[BLYP] ZrNiSn half-Heusler: bulk elastic modulus = 112 GPa
[SevenNet-0 (machine-learned potential)] Co₃PtGe₄ (space group #12): bulk elastic modulus = 151 GPa
[SevenNet-0 (machine-learned potential)] Sr6CSeCl6 (space group P4/mmm), on the lattice of Sr6CTeCl6: bulk elastic modulus = 31 GPa
[rVV10] C₁₀H₁₀O₄Te₂ (space group #2): bulk elastic modulus = 18 GPa
[r²SCAN] W₃Pt (space group #223), lattice fixed to that of V₃Pt: bulk elastic modulus = 556 GPa
[PBEsol] CdZn₂Se₃ (space group #156): bulk elastic modulus = 59 GPa
[PET-OMat-S (machine-learned potential)] Hf₅NbCo₄ (space group #123): bulk elastic modulus = 145 GPa
[MACE-MPA-0 (machine-learned potential)] CoSbTe (space group #31): bulk elastic modulus = 97 GPa
[PET-MAD-S 1.6 (machine-learned potential)] Lu5CuSe6S2 (space group R3m): bulk elastic modulus = 61 GPa
[rVV10] TaCoS5 (space group Cmcm): bulk elastic modulus = 49 GPa
[PET-MAD-S 1.6 (machine-learned potential)] Y₃Pd₂Al₇ (space group #166): bulk elastic modulus = 86 GPa
[PBEsol] Ba2GaAgO4 (space group P4/mmm), on the lattice of Ba2ScAgO4: bulk elastic modulus = 64 GPa
[r²SCAN] BiOF (space group #166), lattice fixed to that of HoOF: bulk elastic modulus = 233 GPa
[PET-OMat-S (machine-learned potential)] Ti3MoSi4C8 (space group R3m): bulk elastic modulus = 180 GPa
[PBEsol] Sr4RhAg3 (space group R-3m), on the lattice of Ca4RhAg3: bulk elastic modulus = 74 GPa
[MACE-MPA-0 (machine-learned potential)] FeNi₄PdSb (space group #123): bulk elastic modulus = 146 GPa